Simulation summary

orthorhombic Y2TiO5 (space group Pnma), Zr on Y's site, site 4c at 0.14 0.25 0.56, in the growth that favours it most by r2SCAN with HSE06 band edges (remark: further charges may be stable) -> formation energy with Fermi level in mid gap -1.07 eV
Na3AsS3 (space group P213), Na vacancy, site 4a at 0.08 0.08 0.08, in the growth that favours it most by r2SCAN with HSE06 band edges (remark: further charges may be stable) -> formation energy with Fermi level in mid gap 0.01 eV
λ-praseodymium borate, oxygen interstitial, at the allowed chemical potentials that minimize its formation energy by r2SCAN with HSE06 band edges (remark: further charges may be stable) -> formation energy with Fermi level in mid gap 1.24 eV
strontium magnesium tungstate (space group I4/m), lithium-for-magnesium substitution, at the allowed chemical potentials that minimize its formation energy by r2SCAN with HSE06 band edges -> formation energy with Fermi level in mid gap -0.17 eV
BiIn3S4 (space group Cc), sulfur-site vacancy, Wyckoff site 4a, (x, y, z) = (0.37, 0.22, 0.07), atomic chemical potentials minimizing the defect formation energy by r2SCAN+rVV10 with HSE06 band edges (remark: further charges may be stable) -> formation energy with Fermi level in mid gap -0.08 eV
CuScHfSe4 (space group Imma), Se vacancy, site 8i at 0.24 0.25 0.01, in the growth that favours it most by r2SCAN with HSE06 band edges (remark: further charges may be stable) -> formation energy with Fermi level in mid gap 2.10 eV
AgZnInSe3 (space group Cm), zinc-on-silver antisite defect, at the allowed chemical potentials that minimize its formation energy by r2SCAN+rVV10 with HSE06 band edges -> formation energy with Fermi level in mid gap 0.22 eV
bismuth vanadate (space group Pbcn), oxygen-site vacancy, 8d site (0.15, 0.31, 0.04), growth conditions most favorable to the defect by r2SCAN with HSE06 band edges (remark: further charges may be stable) -> formation energy with Fermi level in mid gap -0.63 eV
ordered Ga0.5Al1.5O3 (space group P-1), gallium-site vacancy, at the allowed chemical potentials that minimize its formation energy by r2SCAN with HSE06 band edges (remark: further charges may be stable) -> formation energy with Fermi level in mid gap 4.55 eV
strontium gallate (space group P2_1/c), silicon-for-gallium substitution, 4e (0.22, 0.56, 0.37), under optimal growth conditions for forming this defect by r2SCAN with HSE06 band edges (remark: further charges may be stable) -> formation energy with Fermi level in mid gap -0.75 eV
powellite (calcium molybdate), lanthanum-for-calcium substitution, at the allowed chemical potentials that minimize its formation energy by r2SCAN with HSE06 band edges (remark: further charges may be stable) -> formation energy with Fermi level in mid gap -1.31 eV
Ba3In2O6 (space group I4/mmm), barium-site vacancy, 4e (0, 0, 0.18), under optimal growth conditions for forming this defect by r2SCAN with HSE06 band edges (remark: further charges may be stable) -> formation energy with Fermi level in mid gap 2.75 eV
2-manganese tetraphosphide, selenium-for-phosphorus substitution, 2i site at (0.3, 0.65, 0.42), under the growth conditions most favorable for the defect by r2SCAN with HSE06 band edges (remark: further charges may be stable) -> formation energy with Fermi level in mid gap 1.19 eV
NaSmSe2 (space group R-3m), hydrogen interstitial, at the allowed chemical potentials that minimize its formation energy by r2SCAN+rVV10 with HSE06 band edges -> formation energy with Fermi level in mid gap 1.85 eV
A-type yttrium oxide, fluorine-for-oxygen substitution, 2d site at (1/3, 2/3, 0.65), at the chemical potential limit minimizing the defect formation energy by r2SCAN with HSE06 band edges -> formation energy with Fermi level in mid gap -1.07 eV
wurtzite-stannite Cu2MgSiS4, magnesium-on-copper antisite defect, at the allowed chemical potentials that minimize its formation energy by r2SCAN with HSE06 band edges (remark: further charges may be stable) -> formation energy with Fermi level in mid gap 1.33 eV